PtAu (R-3m), (10-10) surface, 4.9 Å film by DFT (PBEsol) -> density of states within about 0.2 eV of the Fermi level 0.996 states/eV per atom
titanium monosilicide(1 0 0) surface (Cmmm), film 9.1 angstroms in thickness by DFT (r2SCAN) -> density of states within about 0.2 eV of the Fermi level 0.758 states/eV per atom
Rh3W(0001) surface (P6_3/mmc), film 8.7 angstroms in thickness by DFT-LDA -> density of states within about 0.2 eV of the Fermi level 1.102 states/eV per atom
HfPdSi, (001) film, about 11 Å thick, with Pb for the outermost Si by DFT-LDA -> density of states within about 0.2 eV of the Fermi level 0.529 states/eV per atom
zinc-blende NbN (F-43m), (110) surface, 11.8 Å film by DFT-LDA -> density of states within about 0.2 eV of the Fermi level 0.546 states/eV per atom
Zr2TiN3 (I4/mmm), (001) surface, 13.5 Å film by DFT (PBEsol) -> density of states within about 0.2 eV of the Fermi level 0.364 states/eV per atom
Pt2CdZn (P4/mmm), (110) surface, 4.1 Å film by DFT (r2SCAN) -> density of states within about 0.2 eV of the Fermi level 0.346 states/eV per atom
rock-salt InP (Fm-3m), (110) surface, 3.9 Å film by rSCAN -> density of states within about 0.2 eV of the Fermi level 0.236 states/eV per atom
CuCo(11-20) surface (P-6m2), film 8.6 angstroms in thickness by DFT (PBE) -> density of states within about 0.2 eV of the Fermi level 0.997 states/eV per atom, spin polarisation near the Fermi level -68.05 %, largest spin moment on one atom 1.789 μB
PtNi, thin film exposing the (110) face, ~12 Å thick ({100} of the parent cubic lattice), outermost Pt replaced by Cu by DFT (PBE) -> density of states within about 0.2 eV of the Fermi level 1.460 states/eV per atom, spin polarisation near the Fermi level -62.31 %, largest spin moment on one atom 0.733 μB
Al2RuN3(0 1 0) surface (Pmmn), film 6.2 angstroms in thickness by DFT (PBEsol) -> density of states within about 0.2 eV of the Fermi level 0.564 states/eV per atom
Zr2HfN3 (I4/mmm) by DFT (r2SCAN) -> density of states within about 0.2 eV of the Fermi level 0.297 states/eV per atom
CoPdO2 delafossite by DFT-LDA (remark: doubtful) -> density of states within about 0.2 eV of the Fermi level 0.181 states/eV per atom
IrTiSi2(0 1 0) surface (Pmc2_1), film 9.3 angstroms in thickness by DFT (PBEsol) -> density of states within about 0.2 eV of the Fermi level 0.702 states/eV per atom
TiHfN2(10-10) surface (P-3m1), film 10.5 angstroms in thickness by RPBE -> density of states within about 0.2 eV of the Fermi level 0.419 states/eV per atom
NbTiN2 (P-6m2) by rev-vdW-DF2 -> density of states within about 0.2 eV of the Fermi level 0.482 states/eV per atom, mean Fermi velocity 3.508 10⁵ m/s